Simulation summary

gaseous RhF5, name: rhodium pentafluoride
functional: ωB97X-D3(BJ)
length of the shortest bond between central Rh and ligand F: 1.791 Å
center-to-ligand d_max(Rh–F): 1.847 Å
smallest F–Rh–F bond angle: 90 deg
max. bond angle F-Rh-F: 177 deg

gaseous RhF5⁺, quartet, cation of: rhodium pentafluoride
functional: ωB97X-D3(BJ)
length of the shortest bond between central Rh and ligand F: 1.757 Å
center-to-ligand d_max(Rh–F): 1.785 Å
smallest F–Rh–F bond angle: 89 deg
max. bond angle F-Rh-F: 164 deg